[r²SCAN+rVV10] tetragonal-phase SrTiO₃(001), SrO-terminated and hydroxylated (3.3 Sr–OH–Sr bridges and 3.3 lattice OH per nm²), etch step *Ti + *OH + HF(g) + HF(g) → *Ti-F + HF(g) + H2O(g) (HF turning OH into H2O, with a second HF as the proton's relay, with its F going to Ti), 1.21 nm² surface cell (remark: the surface is metastable, as it has a lower form): new titanium–fluorine bond length in the product = 2.12 Å